Simulation summary

O vacancy near the interface of orthorhombic HfO2(100) on amorphous SiO2, 0.3 Å into the orthorhombic HfO2 from interface 2, at a site bonded to 2 Hf + 1 Si by HISS (remark: one site in one model; the defect moves or rebonds away from this site; not converged with the cell's size; the same calculation in HSE06 missed its lab check) -> (+2/0) charge transition level above the VBM of orthorhombic HfO2 4.51 eV